Simulation summary

When Au$_{8}$MnCs$_{8}$I$_{15}$Br$_{8}$ [P1, No. 1] is calculated with r2SCAN+rVV10 (remark: the magnetic order is undecided), the largest atomic moment is 4.34 μB, the magnetisation is 0.04 T, the size of the spin polarisation at Fermi level is 3 % and the lead of parallel spins over the best other order is 0.0 meV per magnetic atom.
When Be$_{4}$TaHf [P6/mmm, No. 191] is calculated with r²SCAN, the volume is 12.2 Å³/atom.
When a (130)-oriented Pt$_{2}$Pd$_{3}$La surface [Cmmm, No. 65] is calculated with r²SCAN, the surface energy is 1.54 J/m2.
When Rh$_{12}$Y$_{2}$Si$_{7}$ [P-3, No. 147] is calculated with r²SCAN, the energy of formation is -1.02 eV/atom.